{"formula": "hexagonal V3Ta2N5", "sg": "P-6m2, hexagonal", "xc": "HSE06", "formation energy [eV/atom]": -1.24}
{"formula": "CdSbO2F", "sg": "P21/m", "xc": "HSE06+D3(BJ)", "computed smallest direct gap [eV]": 3.261, "hole mass (harmonic mean over directions) [m_e]": 0.812}